Calculated properties

According to r²SCAN, C15 NbCr<sub>2</sub> [Fd-3m, #227] has an elastic constant C33 of 311 GPa, an elastic constant C44 of 73.9 GPa and an elastic constant C66 of 73.9 GPa. At the r2SCANh level, rock-salt lithium bromide [Fm-3m, #225] shows an elastic constant C33 of 47.4 GPa, an elastic constant C44 of 21.3 GPa and an elastic constant C66 of 21.3 GPa. In the lab, it shows a C44 of 18.85 GPa (300 K). According to HSEsol, paraelectric antimony sulfide iodide [Pnma, #62] has an elastic constant C33 of 23.3 GPa, an elastic constant C44 of 18.3 GPa and an elastic constant C66 of 6.8 GPa. At the SCAN level, Tl [P63/mmc] shows an elastic constant C33 of 53.8 GPa, an elastic constant C44 of 7.4 GPa and an elastic constant C66 of 2.4 GPa. Measurements on it find a C33 of 52.8 GPa (hexagonal, single crystal, 298 K, adiabatic), a C44 of 7.26 GPa (single crystal, 300 K) and a C66 of 2.7 GPa (hexagonal, single crystal, 298 K).